Ti3SiC2 (space group No. 194), substitutional Fe impurity at the Si site by r2SCAN => Bader charge of Fe -0.55 e, magnetic moment of Fe 2.65 μB, relaxation volume 2.8 Å³, shortest Fe-Ti distance 2.73 Å, shortest Fe-Si distance 2.82 Å
hydroxylated alpha-phase Al2O3 (0001) with 15.3 × 10¹⁴ bridging OH groups per cm², Fe atom (in C4FeO4; bonded to 4 C, and to O of the surface) of the adsorbed product of the step Fe(CO)5 → Fe(CO)4* + CO, areal coverage of 0.73 per square nanometer by r²SCAN on r²SCAN+rVV10 geometries (remark: the product may have lower forms) => Bader charge of Fe (ground state) 0.81 e
excess Fe atom dissolved in fluorosilicate glass (SiOF) at 7% F, defect charge -1, energetically preferred site of each cell, arithmetic mean over cells by r2SCAN (remark: the glass is a bond-switching model) => Bader charge of Fe 0.50 e, net spin moment 3 μB
(101) surface of α-cristobalite SiO2 with a single-silanol density of 4.9 nm⁻², Fe atom (in C8H17FeN2; bonded to 2 N, and to 2 O of the surface) of the adsorbed product of the step O-H* + Fe(iPr-amd)2 → O-Fe(iPr-amd)* + HiPr-amd (iPr-amd = N,N'-diisopropylacetamidinato), areal coverage of 0.61 per square nanometer by r²SCAN on r²SCAN+rVV10 geometries (remark: the product may have lower forms) => Bader charge of Fe (ground state) 1.34 e, local spin moment of Fe (ground state) 3.51 μB